Calculated properties

(C4H10N2)(C6H6O2) (P-1) / r²SCAN+rVV10 / density-of-states mass of conduction electrons 6.4 mₑ / effective density of states in the conduction band at room temperature 4e+20 cm⁻³ / splitting between the lowest and second-lowest conduction bands 0.77 eV / hole mass 8.0 mₑ / DOS effective mass m*_DOS (holes) 8.8 mₑ / N_V (300 K) 6.6e+20 cm⁻³
PdAuSi (F-43m) / r2SCAN / imaginary part of the interband dielectric function at 0.5 eV 47 / imaginary part of the interband dielectric function at 0.75 eV 12 / imaginary part of the interband dielectric function at 1 eV 5.1 / imaginary part of the interband dielectric function at 1.25 eV 2.9 / imaginary part of the interband dielectric function at 1.5 eV 1.9 / imaginary part of the interband dielectric function at 2 eV 1.8
KCuRhBr6 (C2) / r²SCAN+rVV10 shifted to the HSE06 gap / long-wavelength limit of the optical refractive index n_∞ 2.12 / high-frequency dielectric constant ε_∞ 4.49 / index of refraction at 589 nm 2.24 / long-wavelength refractive-index anisotropy 0.176 / birefringence at 589 nm 0.386 / direct absorption edge (α = 1 μm⁻¹) 1.84 eV
Nb2VRh (Ama2) / r2SCAN / NN Nb–V separation 2.49 Å / Nb–Nb nearest-neighbor distance 2.53 Å / NN Nb–Rh separation 2.77 Å
BaYSe2 (R-3m) / r²SCAN+rVV10 / average partial charge on barium by Bader partitioning 1.24 e / average partial charge on yttrium by Bader partitioning 1.82 e / average partial charge on selenium by Bader partitioning -1.53 e
SrMn2(PO4)2 (P-1) / r²SCAN+U / ΔE_hull 0.0 meV/atom / theoretical density 3.74 g/cm³
Ba2AgZn4Al3 (P-4m2) / r2SCAN / optical dielectric constant (real part, 633 nm) -4.8 / absorptive part ε_2 of the complex permittivity for 633 nm light 18
Y3Cu2Ga (P4/mmm) / r2SCAN / 450 nm reflectance 42 % / 550 nm reflectance 51 % / 633 nm reflectance 51 % / 650 nm reflectance 52 %
NaTl2In3Br6 (C2/m) / r²SCAN+rVV10 / per-atom electron population of the occupied Tl(6s) states 1.9 / occupied Tl 6s band center relative to the valence band maximum -4.24 eV / per-atom electron population of the occupied Tl(6p) states 0.9 / per-atom electron population of the occupied In(5s) states 1.9 / occupied In 5s band center relative to the valence band maximum -2.54 eV / per-atom electron population of the occupied In(5p) states 0.9
Tl2PbNpCl8 (P2/m), Np-237 Mossbauer data / r2SCAN / isomeric shift of Np referred to NpAl2 -4 mm/s
Nb2MoB2 (P4/mbm) / r2SCAN / 450 nm reflectance 53 % / 550 nm reflectance 52 % / 633 nm reflectance 53 % / 650 nm reflectance 54 %
Sc2MgAg (P4/mmm) / r2SCAN / imaginary part of the interband dielectric function at 3 eV 8.3 / imaginary part of the interband dielectric function at 5 eV 7.0